Formula & Symmetry & Case & Functional & Remark & Isotropic ²⁷Al hyperfine coupling a [MHz] & Axial ²⁷Al hyperfine coupling b (A∥ = a + 2b) [MHz] \\
\hline
wurtzite AlN & P63mc & Sc on Al's site next to Ti on Al's site, charge 0, spin 1/2, about Cs symmetry, nucleus: Al with 4 N at 1.88 to 1.91 Å, 3.02 Å from the atom with the most spin & DD-PBE0 on HSE06 geometries & the isotropic part lacks core polarization & 25.7 & 1.12 \\